{"compound": "Ti₄PAsBiSb", "space_group": "P2/m", "system": "(001) in-plane biaxial strain of -3%", "method": "MACE-MPA-0 (machine-learned potential)", "min. optical phonon freq. at Γ (imag. as negative) [cm⁻¹]": 62.65}
{"compound": "Cd₃Zn₂STe₄", "space_group": "Cm", "system": "ε_biax = -3.6% in the (010) plane, all other strains zero", "method": "Stillinger-Weber (force field)", "min. optical phonon freq. at Γ (imag. as negative) [cm⁻¹]": 57.65}
{"compound": "Ca₆SeSTe₄", "space_group": "C2/m", "method": "PET-MAD-S 1.6 (machine-learned potential)", "min. optical phonon freq. at Γ (imag. as negative) [cm⁻¹]": 59.48}
{"compound": "Cu3Sc3SiSe8", "space_group": "P-4", "system": "-1.2% biaxial strain in the (001) plane", "method": "r2SCAN meta-GGA", "min. optical phonon freq. at Γ (imag. as negative) [cm⁻¹]": 36.37}